According to HSE06 hybrid DFT, KNdO₂ in R3̄m has a net magnetization of 0.75 μB/atom.

According to HSE06 hybrid DFT, Ba₂Pd₃SiZn₄ in C222 has a density of states within about 0.2 eV of the Fermi energy of 0.299 states/eV per atom.

At the WC level, MgZn₂ in C2/c (+0.5% biaxial strain parallel to (001)) shows a density of states within about 0.2 eV of the Fermi energy of 0.241 states/eV per atom.

According to HSE06 hybrid DFT, MgY₂SiN₄ in I4̄2m has an electron effective mass of 0.30 m_e.

At the DFT (PBEsol) level, NiCo2HfO6 in R3 (remark: doubtful) shows a hole effective mass (harmonic mean over directions) of 3.382 m_e.

At the DFT (PBEsol) level, FrAg₂CuS₂ in C2/m (remark: without LO-TO splitting) shows an ω_max(Γ) of 408 cm^-1.

At the SCAN+rVV10 level, TaNb₃S₅Te₃ in P3m1 shows a V/N of 22.1 Å^3/atom.

At the SCAN level, Ba2ZrSnO6 in P4/mmm shows a hole effective mass (harmonic mean over directions) of 1.325 m_e, a VRH shear modulus G of 105.2 GPa, an aggregate Young's modulus Y (VRH) of 260.7 GPa, a C11 of 316.8 GPa and a C12 of 90.37 GPa.

According to r2SCAN meta-GGA, Al7P2NSb4 in R3m has a density of states within about 0.4 eV of the Fermi energy of 0.088 states/eV per atom.

According to rev-vdW-DF2, PbAg2C2O6 in P-3 (remark: doubtful) has an electron effective mass of 0.71 m_e.

According to DFT-LDA, ZrScC4 in P6/mmm has a formation energy of 0.45 eV per atom.

According to vdW-DF2, PtSe2 in Pa-3 (remark: doubtful: it includes the strain energy of another functional's geometry) has a formation energy of 0.06 eV per atom.

At the HSE06 hybrid DFT level, HfMn₂Sb₂ in I4/mmm shows a theoretical band gap of 0.00 eV.

At the HSE06 hybrid DFT level, Ca₂LaIn₉ in I4/mmm (ordered I4/mmm structure with 56% unlike-atom pairs) shows a density of states within about 0.4 eV of the Fermi energy of 0.429 states/eV per atom.

At the DFT (PBEsol) level, Bi₂RuScO₆ in P4/mmm (cell parameters taken from Bi₂RuFeO₆) shows a theoretical band gap of 0.00 eV.

At the DFT (PBEsol) level, GdMnRuGe₂ in I4̄m2 (+3% biaxial strain parallel to (001)) shows a net magnetization of 0.89 μB/atom.

At the r2SCAN+D3(BJ) level, NbSn₃SSe₇ in P3m1 shows a V/N of 24.8 Å^3/atom.

At the PET-OMat-S (machine-learned potential) level, ScB₆As₇ in R3 shows a formation energy of 0.08 eV per atom.

At the r2SCAN meta-GGA level, InGaAsSb in P4/mmm (under 0.5 GPa pressure) shows a density of states within about 0.2 eV of the Fermi energy of 0.539 states/eV per atom and an average electron speed at the Fermi level of 8.240 10⁵ m/s.

According to HSE06 hybrid DFT, FrCrF6 in R-3m (spins ferromagnetic) has a maximum local spin moment of 1.130 μ_B.

According to DFT (PBEsol), CrCu₃Al₂ in Cmmm has a D_calc of 6.383 g/cm³, an average nearest-neighbor distance of 2.571 Å, a cell parameter a of 3.862 Å, a lattice parameter b of 11.65 Å, a lattice parameter c of 3.429 Å and a Cu-site bond distance averaged over the first neighbor shell of 2.713 Å.

According to r2SCAN meta-GGA, Cs₂Hg₂Br₂I₃Cl in Pm (-1.6% axial strain in the [001] direction) (remark: doubtful) has a hole effective mass (harmonic mean over directions) of 1.972 m_e.

At the MS0 level, MnCo₂Zn₃ in Cmmm shows a density of states within about 0.2 eV of the Fermi energy of 0.487 states/eV per atom, an electron spin polarization in an energy window around EF of -48.30 % and a maximum local spin moment of 3.467 μ_B.

At the r2SCAN+SOC level, Ru₂AgCu₃ in Amm2 (-1.5% axial strain in the [001] direction) shows a density of states within about 0.2 eV of the Fermi energy of 1.042 states/eV per atom, an E_strained − E_unstrained of 1.444 meV/atom and an applied uniaxial stress (σ > 0 for tension) of -2.330 GPa.